Simulation summary

With DFT-PBEsol, we obtain for Sn2GeSi in R3m an E<sub>form</sub> of 0.1 eV/atom. With SevenNet-l3i5 (machine-learned potential), we obtain for Ru<sub>4</sub>Co<sub>2</sub>Cu<sub>2</sub>Al<sub>7</sub> in Cm, #8 an E<sub>form</sub> of -0.4 eV/atom. With MACE-MPA-0+D3(BJ) (machine-learned potential), we obtain for a two-dimensional crystal of In<sub>6</sub>Te<sub>3</sub>Se<sub>2</sub>S an E<sub>form</sub> of -0.3 eV/atom. With DFT-PBE, we obtain for Cs3KBr4 in Im-3m an E<sub>form</sub> of -1.8 eV/atom. Calculations on CoAg in P-6m2, #187 with optB86b-vdW (remark: doubtful: it includes the strain energy of another functional's geometry) yield an E<sub>form</sub> of 0.5 eV/atom. Calculations on Pb<sub>3</sub>Cd<sub>2</sub>Te<sub>5</sub> in C2/m, #12 with DFT-PBE yield an E<sub>form</sub> of -0.4 eV/atom. Calculations on KLaC2O6 in Pmn21 with PBE+D3(BJ) (remark: doubtful: it includes the strain energy of another functional's geometry) yield an E<sub>form</sub> of -2.2 eV/atom. Calculations on PdSeTe in Pca2<sub>1</sub>, #29 with PET-OMAD-S (machine-learned potential) yield an E<sub>form</sub> of -0.3 eV/atom. Calculations on a two-dimensional crystal of HfNbS<sub>4</sub> in P2/m, #10 (number of layers: 1) with PET-OMAD-S (machine-learned potential) (remark: doubtful: it includes the strain energy of another functional's geometry) yield an E<sub>form</sub> of -1.3 eV/atom. With DFT-r2SCAN, we obtain for Mn₂SeSO₈ in Amm2 an E<sub>form</sub> of -1.5 eV/atom. With RPBE, we obtain for BaCaTiNbO<sub>6</sub> in P4mm, #99 (remark: doubtful: it includes the strain energy of another functional's geometry) an E<sub>form</sub> of -2.9 eV/atom. Calculations on In<sub>2</sub>Al<sub>4</sub>P<sub>3</sub>As<sub>3</sub> in Cm, #8 with DFT-r2SCAN yield an E<sub>form</sub> of -0.6 eV/atom. With WC, we obtain for AlScO<sub>3</sub> in R32, #155 (remark: doubtful: it includes the strain energy of another functional's geometry) an E<sub>form</sub> of -3.3 eV/atom. With DFT-PBEsol, we obtain for Ti<sub>2</sub>TaCo<sub>6</sub>Al<sub>3</sub> in Pmm2, #25 an E<sub>form</sub> of -0.4 eV/atom. With DFT (LDA), we obtain for SrAg<sub>2</sub>Si<sub>2</sub> in I4/mmm, #139 an E<sub>form</sub> of -0.4 eV/atom. With PBE+D3(BJ), we obtain for a sheet of W2Se3Te in P21/m (1 layer) an E<sub>form</sub> of -0.3 eV/atom. Calculations on TiSiC<sub>2</sub> in Cm, #8 with DFT-r2SCAN yield an E<sub>form</sub> of -0.2 eV/atom. Calculations on CrTaO<sub>4</sub> in Cmmm, #65 with DFT-PBEsol yield an E<sub>form</sub> of -2.5 eV/atom. Calculations on MoW<sub>2</sub>Re in Ama2, #40 with RPBE yield an E<sub>form</sub> of 0.0 eV/atom. With DFT-PBE, we obtain for TiGeO<sub>4</sub> in Pmn2<sub>1</sub>, #31 (remark: doubtful: it includes the strain energy of another functional's geometry) an E<sub>form</sub> of -2.3 eV/atom. Calculations on Hf<sub>2</sub>TiN<sub>3</sub> in Immm, #71 with DFT-PBEsol yield an E<sub>form</sub> of -2.0 eV/atom. Calculations on a two-dimensional crystal of Sn<sub>3</sub>S<sub>4</sub>Se<sub>2</sub> in C2/m, #12 (number of layers: 1) with PET-MAD-S 1.6+D3(BJ) (machine-learned potential) yield an E<sub>form</sub> of -0.5 eV/atom. With DFT-PBEsol, we obtain for CoCu<sub>2</sub>S<sub>4</sub> in Imma, #74 an E<sub>form</sub> of -0.3 eV/atom. With PW91, we obtain for CdZnTe<sub>2</sub> in P3m1, #156 (remark: doubtful: it includes the strain energy of another functional's geometry) an E<sub>form</sub> of -0.4 eV/atom.